crystal, space group, case, method, remark, result
AgCuO2, C2/m, "C on O's site, in equilibrium with the phases into which the crystal would decompose", r²SCAN with HSE06 band edges, -, E_form (EF at midgap) 7.30 eV
calcite-type ScBO3(10-17) surface, -, "outermost layer a half layer of ScO2, subsurface BO, from the bulk band edges", r²SCAN, -, E_vac − E_VBM 7.41 eV
rutile SnO2, -, N-Ta pair (N_O–Ta_Sn), r²SCAN, -, E(0/+) - E_VBM 0.70 eV
MnCo4Al5, P4/mmm, "neutral vacant Al site, Wyckoff site 2h, x = 0.5, y = 0.5, z = 0.11, aluminum-rich growth", r²SCAN, ends as Co on Al's site beside a vacancy of Co, defect formation energy (no ionic relaxation) 3.14 eV; variation of the total magnetic moment 3.7 μB